Computed values

r2SCAN run on underdense amorphous InGaZnO₄ of density 4.75 g/cm³, Ga atom (bonded to 4 O; 3.72 Å from the defect) at interstitial H (charge -1; as a hydroxyl; nearest metals In at 2.7 Å, In at 2.8 Å, In at 2.8 Å, Ga at 2.8 Å and Ga at 2.9 Å) (remark: such values missed their lab check; a learned potential made the glass; it may ionize in a larger cell; metals trap two of the electrons, and in HSE06 such forms are almost never as stable as charge +1; includes a lasting rearrangement of the glass) finished: ⁷¹Ga C_Q = 15.8 MHz, ηQ = 0.89